Simulation summary

PET-OMAD-S (machine-learned potential) gives a Na-for-Ge substitution (Na_Ge) in stannite CdCu2GeSe4 in I-42m (sublattice concentration 1/4) a substitution energy of 0.86 eV.
r2SCAN gives an In-for-Sn substitution (In_Sn) in TlHSnF6 in P1 (sublattice concentration 1/4) (remark: doubtful: it includes the strain energy of another functional's geometry) a substitution energy of 1.77 eV.
PET-OMat-S (machine-learned potential) gives a Ga-for-Zn substitution (Ga_Zn) (site 2 of 2) in Zn3AuSr2 in Fmmm (sublattice concentration 1/18) a substitution energy of -0.26 eV.
rVV10 predicts that Ge substituting for Sn (site 5 of 5) in Sn5S9Se in P3m1 (1 in 15) has a substitution energy of 0.82 eV.